First-principles data

[DFT (r2SCAN)] Be(BF4)F (Cmc21): ρ = 2.17 g cm⁻³, energy relative to the most stable decomposition products = 12 meV/atom, cohesive energy per atom = 5.26 eV atom⁻¹
[r2SCAN+U] AgMnF3 (Imma): ρ = 5.39 g cm⁻³, energy relative to the most stable decomposition products = 22 meV/atom
[DFT (r2SCAN)] BeGaAlO4 (R3m): ρ = 4.52 g cm⁻³, energy relative to the most stable decomposition products = 125 meV/atom, cohesive energy per atom = 5.75 eV atom⁻¹
[DFT (r2SCAN)] Ca3CrN3 (Cmcm): ρ = 3.30 g cm⁻³, energy relative to the most stable decomposition products = -56 meV/atom, cohesive energy per atom = 4.53 eV atom⁻¹
[DFT (r2SCAN)] ThOsIn (Pnma): ρ = 13.21 g cm⁻³, energy relative to the most stable decomposition products = -8 meV/atom, cohesive energy per atom = 5.86 eV atom⁻¹, electronic density of states at the Fermi level N(EF) = 0.52 per eV per atom
[r2SCAN+rVV10] PbIBr (Pnma): ρ = 7.00 g cm⁻³, energy relative to the most stable decomposition products = 6 meV/atom, cohesive energy per atom = 2.90 eV atom⁻¹
[r2SCAN+rVV10] Fe(OH)Cl2·H2O (P1): ρ = 2.54 g cm⁻³, cohesive energy per atom = 3.69 eV atom⁻¹
[DFT (r2SCAN)] AuCd4 (P-3m1): ρ = 10.36 g cm⁻³, energy relative to the most stable decomposition products = 102 meV/atom, cohesive energy per atom = 1.57 eV atom⁻¹, electronic density of states at the Fermi level N(EF) = 0.27 per eV per atom
[r2SCAN+U] Na2UF6 (Fddd): ρ = 4.11 g cm⁻³, energy relative to the most stable decomposition products = 99 meV/atom [measured: Na2UF6 (α, cubic fluorite, Fm-3m): density = 5.08 g/cm³ (X-ray diffraction)]
[DFT (r2SCAN)] CrBS3 (R-3c): ρ = 3.26 g cm⁻³, energy relative to the most stable decomposition products = 104 meV/atom, cohesive energy per atom = 4.37 eV atom⁻¹
[DFT (r2SCAN)] Rh2IrO6 (P21/c): ρ = 8.72 g cm⁻³, energy relative to the most stable decomposition products = 11 meV/atom, cohesive energy per atom = 4.86 eV atom⁻¹, electronic density of states at the Fermi level N(EF) = 0.48 per eV per atom
[DFT (r2SCAN)] Lu2ReO5 (I4/m): ρ = 10.21 g cm⁻³, energy relative to the most stable decomposition products = 50 meV/atom, cohesive energy per atom = 6.80 eV atom⁻¹